Computed values

Within CHGNet 0.3.0 (machine-learned potential), AlCu intermetallic (R-3m) (ε_biax = +1% in the (10-10) plane) is found to have a strain energy of 1.252 meV/atom and a mean in-plane stress (negative in compression) of 1.329 GPa. Within PBE, LaAgOS (P3m1) (+3.6% uniaxial strain along [1-100], other dimensions held) is found to have a strain energy of 10.02 meV/atom and a stress along the uniaxial loading direction (positive for tension) of 3.741 GPa. Within MACE-MPA-0+D3(BJ) (machine-learned potential), CdCl2-type nickel chloride (R-3m) (ε_biax = -3% in the (0001) plane) is found to have a strain energy of 17.41 meV/atom and a mean in-plane stress (negative in compression) of -4.764 GPa. Within SevenNet-0 (machine-learned potential), MnFe₂Co₂Ni₇ intermetallic (Amm2) (ε_biax = -1.2% in the (001) plane) is found to have a strain energy of 2.737 meV/atom and a mean in-plane stress (negative in compression) of -3.340 GPa. Within PBEsol, beta-yttrium disilicate (C2/m) (shear strain of +1.12% between the [010] and [100] directions) (remark: doubtful: it includes the strain energy of another functional's geometry) is found to have a strain energy of 0.264 meV/atom. Within PBE, Au₄PbBi intermetallic (F-43m) (ε_biax = +1.6% in the (001) plane) (remark: doubtful) is found to have a strain energy of 1.218 meV/atom. SrBaRu2O6 (Fm-3m) (-1.5% biaxial strain in the (001) plane) was studied in SevenNet-0 (machine-learned potential), where its strain energy equals 3.294 meV/atom and its mean in-plane stress (negative in compression) equals -2.781 GPa. Within PBE, Mg2GaAl3O8 (C2/m) (-2.4% biaxial strain in the (100) plane, other dimensions held) is found to have a strain energy of 16.40 meV/atom and a mean in-plane stress (negative in compression) of -11.35 GPa. Within MS2, copper cobalt nickel phosphide (Cu₃CoNi₂P₃) (Amm2) (ε_biax = -0.5% in the (010) plane) (remark: doubtful: it includes the strain energy of another functional's geometry) is found to have a strain energy of -1.453 meV/atom. Within rigid-ion Morse (force field), strontium titanate (SrTiO₃) (P6₃/mmc) ((0001) plane strained biaxially by +3.6%, remaining dimensions unchanged) is found to have a strain energy of 31.98 meV/atom and a mean in-plane stress (negative in compression) of 10.41 GPa. Nb₆WC₂N₅ (P3m1) (ε_biax = +1% in the (0001) plane) was studied in MACE-MPA-0 (machine-learned potential), where its strain energy equals 3.963 meV/atom and its mean in-plane stress (negative in compression) equals 5.674 GPa. delta′-Ti2N (I41/amd) (-3% biaxial strain in the (001) plane) was studied in PET-OMat-S (machine-learned potential), where its strain energy equals 36.61 meV/atom and its mean in-plane stress (negative in compression) equals -16.38 GPa.